Compound	System	Method	Remark	Co 2p3/2 core-level binding energy relative to E<sub>F</sub> (calibrated against one experimental peak) [eV]
bare CoSi2(111), ending in a Si-Co-Si trilayer	surface Co atom (bonded to 6 Si, and to C of the adsorbate; 0.5 Å below the adsorbate-free surface's top heavy atom) beside reacted CF2 (split into CF (on Co and Si) and F (on Si)), coverage 0.91 per nm²	RPBE ΔSCF on r2SCAN+rVV10 geometries	its lab check passed, but had no case like this; its calibration, in a metal, may not carry over; other products may be lower	778.32
pristine Co(0001)	surface Co atom (bonded to 9 Co, and to C of the adsorbate; 0.1 Å above the adsorbate-free surface's top heavy atom; one of 3 alike) beside intact adsorbed benzene, coverage 1.19 × 10¹⁴ cm⁻²	r2SCAN ΔSCF on r2SCAN+rVV10 geometries	its lab check passed, but had no case like this; its calibration, in a metal, may not carry over; about the mean of a spin-split line	778.39